Rb2K3OsO6 (space group C2/m) was studied in HSE06, where its sizes of the largest moments within atomic spheres (Os) equals 0.42 μB.
Cs2WOF5 (space group #107) was studied in HSE06, where its sizes of the largest moments within atomic spheres (W) equals 0.36 μB.
Within HSE06, KCuPO4 (space group #61) is found to have a sizes of the largest moments within atomic spheres (Cu) of 0.75 μB.
Ca2NiTaO6 (space group P21/m) was studied in HSE06, where its sizes of the largest moments within atomic spheres (Ni) equals 1.15 μB and its sizes of the largest moments within atomic spheres (O) equals 0.24 μB.
Within HSE06, Ba2BiZnO6 (space group #225) is found to have a sizes of the largest moments within atomic spheres (O) of 0.16 μB.
ZnMn3(P2O7)2 (space group #14) was studied in HSE06, where its sizes of the largest moments within atomic spheres (Mn) equals 4.25 μB.
Pa2PI2 (space group P-3m1) was studied in HSE06, where its sizes of the largest moments within atomic spheres (Pa) equals 0.89 μB.
MnW3(PO4)6 (space group #146) was studied in HSE06, where its sizes of the largest moments within atomic spheres (Mn) equals 4.23 μB and its sizes of the largest moments within atomic spheres (W) equals 0.45 μB.
TlBa2CuHgO5 (space group #107) was studied in HSE06, where its sizes of the largest moments within atomic spheres (Cu) equals 0.81 μB and its sizes of the largest moments within atomic spheres (O) equals 0.33 μB.
MgNbTeO6 (space group P-31c) was studied in HSE06, where its sizes of the largest moments within atomic spheres (Nb) equals 0.14 μB and its sizes of the largest moments within atomic spheres (Te) equals 0.12 μB.
K2MnCl2F4 (space group #139) was studied in HSE06, where its sizes of the largest moments within atomic spheres (Mn) equals 2.62 μB.
Tl2MnBr3Cl (space group #71) was studied in HSE06, where its sizes of the largest moments within atomic spheres (Mn) equals 4.41 μB.
Mg7Mn5O12 (space group #156) was studied in HSE06, where its sizes of the largest moments within atomic spheres (Mn) equals 4.26 μB.
cotunnite-type MnF2 was studied in HSE06, where its sizes of the largest moments within atomic spheres (Mn) equals 4.33 μB. Experiment gives MnF2 (rutile, P42/mnm) an ordered moment of 5 μB (for Mn).
Within HSE06, RbFeInF6 (space group #5) is found to have a sizes of the largest moments within atomic spheres (Fe) of 3.51 μB.
Cs2NbI2Cl4 (space group #139) was studied in HSE06, where its sizes of the largest moments within atomic spheres (Nb) equals 0.64 μB.